We ran WC on InAg3 in Fm-3m (remark: doubtful) and found that its mean Fermi velocity is 13.53 10⁵ m/s.
When SnSi3O8 in C2 (at 5 GPa) is calculated with DFT-PBE, the volume is 13 Å³ per atom.
We ran DFT-PBE on LuAlO3 in R32 (with the lattice vectors of ScAlO3) and found that its hole mass (harmonic mean over directions) is 1.662 m_e.
We ran SevenNet-l3i5 (machine-learned potential) on ordered Sc0.5Al0.5N in Cm and found that its energy relative to the P3m1 order is -26.08 meV/atom.